Computed values

Formula, Case, Functional, Remark, Result
"NH2/NH-terminated β-Si3N4(0001) (6.0 and 6.0 nm⁻², respectively)", "reaction N-H* + GeH4 → N-GeH3* + H2 (first ligand exchange), 1.50 nm² surface cell", transition-state theory on HSE06-D3(BJ)//r2SCAN+rVV10 with a CCSD(T) cluster correction, r2SCAN+rVV10 missed its lab check on barriers, log10(k_f/s⁻¹) at 300 °C starting from the adsorbed pre-reaction complex -5.9; log10(k_f/s⁻¹) at 400 °C starting from the adsorbed pre-reaction complex -3.4
α-cristobalite SiO2(101) surface with 4.9 single silanol groups/nm², "reaction O-AsCl2* + H2O → O-AsCl(OH)* + HCl (co-reactant's ligand exchange; following O-H* + AsCl3 → O-AsCl2* + HCl; the grafted As is bonded to one O of the surface), 1.63 nm² surface cell", transition-state theory on rev-vdW-DF2//r2SCAN+rVV10, r2SCAN+rVV10 missed its lab check on barriers; a higher saddle may lie on the way; the products lie above the transition state, log10(k_f/s⁻¹) at 300 °C starting from the adsorbed pre-reaction complex 4.2; log10(k_f/s⁻¹) at 400 °C starting from the adsorbed pre-reaction complex 5.4
Si(111) surface with H termination, "reaction Si(SiH3)4(g) + H* → Si(SiH3)3* + SiH4(g) (exchange with a surface group; the two bonds swap partners) at a surface Si atom, surface cell area 1.15 nm²", transition-state theory on rev-vdW-DF2//r2SCAN+rVV10, not checked against measurements, "lg(k/s⁻¹), adsorbed state → TS, at 400 °C -6.5; lg(k/s⁻¹), adsorbed state → TS, at 600 °C -2.1; lg(k/s⁻¹), adsorbed state → TS, at 800 °C 0.7; lg(k/s⁻¹), adsorbed state → TS, at 1000 °C 2.6"